DFT results

Calculations on a (100)-oriented AlIn2N3 surface (Cmc21) (15.4 Å thick film) with HSE06@PBE yield an electron affinity of 4.2 eV. With DFT (PBE), we obtain for a neutral In vacancy in Pt5InPb (P4/mmm) (28-atom cell) (remark: doubtful) a density of states within about 0.4 eV of the Fermi level of 0.672 states/eV per atom. With DFT (PBEsol), we obtain for a Ga atom occupying a Si lattice site in AlSiSr (P-6m2) (substitution level 1/8) a density of states within about 0.4 eV of the Fermi level of 0.389 states/eV per atom. When the (111) surface of Cu (Fm-3m) is measured, the work function is 4.85 eV ((111) face). With PBEsol+D3(BJ), we obtain for the (111) surface of Cu (Fm-3m) (10.3 Å film) a work function of 4.9 eV.